Computed values

Q: What does PBEsol give for intermetallic Mn₂CoIn (F-43m, No. 216) (biaxially strained by +3.6% in the (001) plane, cell otherwise fixed) (remark: doubtful)?
A: The mean nearest-neighbor separation is 2.644 Å, the shortest Mn nearest-neighbour distance is 2.644 Å and the longest Mn–X distance (X = first-shell neighbor) is 2.644 Å.